Calculated properties

Within hybrid DFT (HSE06), InNSc2Y (space group P4/mmm) (+1.5% uniaxial deformation along [110]) is found to have a frequency of the lowest Γ-point optical mode (negative values denote imaginary frequencies) of 113.3 1/cm.

Within GFN1-xTB (tight binding), Ga5As4Sb (space group I-4m2) is found to have a frequency of the lowest Γ-point optical mode (negative values denote imaginary frequencies) of 31.54 1/cm.

Within DFT-LDA, Hg4S2SeTe (space group I-4) is found to have a frequency of the lowest Γ-point optical mode (negative values denote imaginary frequencies) of 20.80 1/cm.

Within DFT (PBEsol), Al4CuRu3 (space group Pmmm) is found to have a frequency of the lowest Γ-point optical mode (negative values denote imaginary frequencies) of 121.3 1/cm, a λ of 0.134 and an average distance an electron travels between collisions at room temperature of 26.41 nm.

Within DFT (PBEsol), F4Tl2V (space group I4/mmm) ((001)-plane biaxial strain: +1.6%) is found to have a frequency of the lowest Γ-point optical mode (negative values denote imaginary frequencies) of 30.76 1/cm.

HOSeY (space group P2_1/m) ((001)-plane biaxial strain: -4.5%) was studied in hybrid DFT (HSE06), where its frequency of the lowest Γ-point optical mode (negative values denote imaginary frequencies) equals 90.77 1/cm.

Within DFT (PBEsol), CsCl-type InRh ((110)-plane biaxial strain: -0.8%) is found to have a frequency of the lowest Γ-point optical mode (negative values denote imaginary frequencies) of 174.2 1/cm.

Zr2HgI2Br2 (space group C2/m) was studied in DFT (r2SCAN), where its frequency of the lowest Γ-point optical mode (negative values denote imaginary frequencies) equals 13.47 1/cm.

Within PET-OMat-S+D3(BJ) (machine-learned potential), Bi3SbSe2Te4 (space group R3m) (uniaxial strain ∥ [1-100]: +1.5%, transverse dimensions constant) is found to have a frequency of the lowest Γ-point optical mode (negative values denote imaginary frequencies) of 16.80 1/cm.

Within DFT (PBEsol), Fe2Ge4IrRuSr2 (space group C222) is found to have a frequency of the lowest Γ-point optical mode (negative values denote imaginary frequencies) of 72.99 1/cm.

BiCdLi2MgSb (space group Pmm2) ([001], [100] shear strain component = +5.4%) was studied in PET-MAD-S 1.6 (machine-learned potential), where its frequency of the lowest Γ-point optical mode (negative values denote imaginary frequencies) equals 54.08 1/cm.

Within AM05, Sc2AgIn (space group Fm-3m) is found to have a frequency of the lowest Γ-point optical mode (negative values denote imaginary frequencies) of 72.06 1/cm.

Within DFT (r2SCAN), Cu2NiSiS4 (space group I-42m) (remark: not the ground state; doubtful: the result may have an error that comes from the set-up or the analysis) is found to have a frequency of the lowest Γ-point optical mode (negative values denote imaginary frequencies) of -898.3 1/cm.

Within HSE06+D3(BJ), Hf2S5SeTi (space group Cm) (+4.5% uniaxial deformation along [100]) is found to have a frequency of the lowest Γ-point optical mode (negative values denote imaginary frequencies) of 52.22 1/cm.

Within SevenNet-0 (machine-learned potential), AlCaOSc2 (space group P4/mmm) is found to have a frequency of the lowest Γ-point optical mode (negative values denote imaginary frequencies) of 126.5 1/cm.

Within PET-MAD-S 1.6 (machine-learned potential), F4InLi (space group Cmmm) is found to have a frequency of the lowest Γ-point optical mode (negative values denote imaginary frequencies) of 79.99 1/cm.